First-principles data

As2CuY (C2/m), neutral interstitial O atom (O_{i}), 32 atoms per supercell, pure elements as reference / DFT-PBEsol / formation enthalpy: -1.72 eV
C3HfNb2 (10-10) surface (P-3m1), slab thickness = 5.5 Å / DFT-r2SCAN / surface energy σ: 3.74 J/m²